First-principles data

At the HSE06+D3 level, monoclinic C14H14Cl2N2O4Pt [C2/c] (at a pressure of 4.5 GPa) shows a computed min. direct gap of 3.448 eV.